DFT results

formula	case	theory	remark	distance from the film's outermost cations to the electrode's first plane [Å]	buckling of the electrode's first plane [Å]	Bader charge of the nearer half of the electrode [e/nm²]	mean Bader charge of the film's outermost N [e]	greatest height of the film's N beyond its outermost cations [Å]
parallel-plate capacitor of wurtzite-type AlN(0001) with both Pt(111) plates grounded	8 cation planes thick, fcc Pt strained to fit the film, abrupt single-domain model, with 2/3 N added for each outermost cation at its top interface, polarized away from the top interface, at the interface that the polarization points away from	r2SCAN+rVV10	not checked against measurements; an electrode reconstructed	5.13	0.09	0.71	-1.13	3.02